L12 FeAu3 was studied in PET-OMat-S (machine-learned potential) (remark: not the ground state), where its bulk elastic modulus equals 131 GPa.

Within rSCAN, a nanosheet of calcium mercury chloride CaHgCl4 is found to have an E_vac − E_CBM of 4.80 eV.

orthorhombic tantalum niobium phosphide TaNbP2 (Imm2) (+2% biaxial strain parallel to (100)) was studied in PET-OMat-S+D3(BJ) (machine-learned potential), where its average volume per atom equals 15.9 Å^3/atom.

When SiO2 (P3221) is measured, the band gap is 9.0 eV (quartz, approximate). quartz (SiO2) (P3221) was studied in TPSS, where its computed E_gap equals 6.15 eV.

HfZr2Ti2N5 (C2/m) (+2% biaxial strain in the (001) plane) was studied in PBE, where its electronic density of states near the Fermi level (within about 0.2 eV) equals 0.416 states/eV per atom, its energy difference ΔE with respect to the unstrained lattice equals 13.51 meV/atom and its mean in-plane stress (negative in compression) equals 9.547 GPa.

orthorhombic rubidium tantalum oxide RbTa2O5 (Pmmn) (lattice parameters set to RbV2O5 values) was studied in WC, where its electronic density of states near the Fermi level (within about 0.4 eV) equals 0.201 states/eV per atom.

monoclinic ruthenium iridium oxide RuIr3O8 (C2/m) (shear strain of +4.5% between the [001] and [100] directions) was studied in PBE, where its electronic density of states near the Fermi level (within about 0.4 eV) equals 0.472 states/eV per atom.

Within revPBE, tetragonal strontium zinc osmium oxide SrZnOsO4 (I4mm) is found to have a formation energy of -1.33 eV per atom.

Within PBEsol, hexagonal tin carbide SnC (P63/mmc) is found to have a c44 of 78.53 GPa.

tetragonal zirconium platinum nickel germanide Zr2PtNiGe2 (P-4m2) was studied in r²SCAN, where its electron effective mass m* equals 0.75 m_e.

Within PBEsol, InGaMgO4 (R3m) is found to have an electron effective mass m* of 0.24 m_e.

Within PBE, NbAl2 (Fddd) is found to have an average volume per atom of 16.9 Å^3/atom.

cubic cesium cadmium mercury chloride Cs2CdHgCl6 (Fm-3m) was studied in PET-MAD-S 1.6 (machine-learned potential) (remark: without LO-TO splitting), where its top zone-centre optical mode equals 279 cm^-1.

tetragonal thorium indium hydride Th2InH4 (I4/mcm) (lattice parameters set to Th2AlH4 values) was studied in r²SCAN, where its electronic density of states near the Fermi level (within about 0.4 eV) equals 0.234 states/eV per atom, its Hill shear modulus equals 73.09 GPa, its Hill-averaged Young's modulus equals 181.8 GPa, its c11 equals 209.6 GPa, its c12 equals 73.25 GPa and its c13 equals 64.19 GPa.

monoclinic In4P2AsSb (Pm) was studied in PET-OMat-S (machine-learned potential) (remark: without LO-TO splitting), where its top zone-centre optical mode equals 283 cm^-1.

Within r²SCAN+rVV10, rhombohedral SnSeTe (R3m) is found to have an average volume per atom of 27.6 Å^3/atom.